Q: What does r2SCAN+rVV10 give for a free-standing (01-11) film of 6 cation layers cut from hexagonal (P-3m1) La2O3 (indexed using lattice parameters 3.9, 3.9 and 6.1 Å, 2×1 simulation cell, 1 H2O per 55 Å² added to each of the two surfaces) (remark: not checked against measurements)?
A: The surface stress component parallel to the 7.86 Å lattice vector (positive = tensile) is -0.02 N/m, the surface stress ⊥ 7.86 Å cell edge (+ tensile, − compressive) is 0.39 N/m and the abs. shear surface stress (along the 7.86 Å cell axis) is 0.23 N/m.